Computed values

* WNi₅Al₄ in P4/mmm, no. 123, +3% equibiaxial strain in (001): LDA density of states within about 0.2 eV of the Fermi energy 0.617 states/eV per atom
* Ni₂Au₂In₅Bi in P3m1, no. 156: r²SCAN+rVV10 (remark: doubtful) density of states within about 0.2 eV of the Fermi energy 0.451 states/eV per atom
* LaNiSn₂ in Cmcm, no. 63: MS-PBEl density of states within about 0.2 eV of the Fermi energy 0.471 states/eV per atom
* HfTe3 in Cmcm: r²SCAN+D3(BJ) density of states within about 0.2 eV of the Fermi energy 0.250 states/eV per atom
* ordered NiGe₀.₅Si₀.₅ in P4/nmm, no. 129, +3% equibiaxial strain in (001): PBEsol density of states within about 0.2 eV of the Fermi energy 0.325 states/eV per atom, average in-plane stress (tensile positive) 7.033 GPa
* LiMnBi in P4/nmm: WC (remark: not the ground state) density of states within about 0.2 eV of the Fermi energy 0.645 states/eV per atom, spin polarization near EF -42.20 %, largest single-site spin moment (m_max) 4.238 Bohr magnetons
* VWSi₂C₄ in P3m1, no. 156, keeping the NbWSi₂C₄ lattice: WC density of states within about 0.2 eV of the Fermi energy 0.350 states/eV per atom
* Ti₃Se₂Te₄ in P3̄m1, no. 164: HSE06+D3(BJ) density of states within about 0.2 eV of the Fermi energy 0.299 states/eV per atom